First-principles data

- kosmochlor (NaCrSi2O6): r2SCAN+U E_f -2.83 eV per atom
- CsCu2I3 (Cmcm): rVV10 E_f -0.61 eV per atom
- alpha-beryllium dichloride (Ibam): revTPSS (remark: it relaxed far from the starting structure) E_f -1.46 eV per atom [experiment: formation enthalpy = -494 kJ/mol, or -1.71 eV/atom (SiS2 type)]
- cryolite (trisodium hexafluoroaluminate): revPBE E_f -3.02 eV per atom [experiment: formation enthalpy = -3309.5 kJ/mol, or -3.4301 eV/atom (cryolite, 298 K)]